Simulation summary

Mo₄Ti₅Zn in No. 123 by r2SCAN meta-GGA → resistivity–mean free path product along the worst axis 15.0 ×10⁻¹⁶ Ω m²
PdRhSb₂Sr in No. 129 by r2SCAN meta-GGA → resistivity–mean free path product along the worst axis 191 ×10⁻¹⁶ Ω m²
Ca₂InSi in No. 38 by r2SCAN meta-GGA → resistivity–mean free path product along the worst axis 147 ×10⁻¹⁶ Ω m²
AlAuCu₂Zn in No. 11 by r2SCAN meta-GGA → resistivity–mean free path product along the worst axis 10.9 ×10⁻¹⁶ Ω m²
FePd₃ in No. 59 by r2SCAN meta-GGA → resistivity–mean free path product along the worst axis 17.8 ×10⁻¹⁶ Ω m², degree of transport spin polarisation 67 %
Cu₂MgPd₆ in No. 164 by r2SCAN meta-GGA → resistivity–mean free path product along the worst axis 15.6 ×10⁻¹⁶ Ω m²
Cu₄Ho₃Si₄ in No. 71 by r2SCAN meta-GGA → resistivity–mean free path product along the worst axis 49.1 ×10⁻¹⁶ Ω m²
AlY₂Zn₅ in No. 63 by r2SCAN meta-GGA → resistivity–mean free path product along the worst axis 30.1 ×10⁻¹⁶ Ω m²